Computed values

Compound, Space group, Functional, Result
O8Pt3Zn, R-3m, r²SCAN+rVV10, averaged Zn self-IFC 140 N/m; averaged Pt self-IFC 669 N/m; averaged O self-IFC 237 N/m
LaZn5, P6/mmm, r²SCAN, averaged La self-IFC 100 N/m; averaged Zn self-IFC 73 N/m